First-principles data

HgAsSe2 (R-3m) | PBEsol | formation enthalpy: -0.07 eV/atom
scandium aluminate (Cm) | SevenNet-l3i5 (machine-learned potential) | shear modulus (VRH average): 68.98 GPa | VRH Young's modulus: 174.5 GPa | Poisson's ratio νH in the Hill approximation: 0.265 | aggregate compressional wave velocity VP: 7.654 km/s | shear sound speed (polycrystalline): 4.329 km/s | Debye temperature from elastic wave velocities: 648.0 K [observed: ScAlO3 (Pnma): transverse speed of sound = 4.86 km/s (polycrystal, bulk density 4.15 g/cm3); ScAlO3 (perovskite, Pnma): shear modulus = 140 GPa (isotropic aggregate value), longitudinal speed of sound = 10.08 km/s (isotropic aggregate)]
VMoTe4 (P-6m2) | PBE | total magnetic moment per atom: 0.16 Bohr magnetons per atom
SnMgO2 (Pm), P = 2.5 GPa | PET-MAD-S 1.6+D3(BJ) (machine-learned potential) | V/N: 14.9 Å3/atom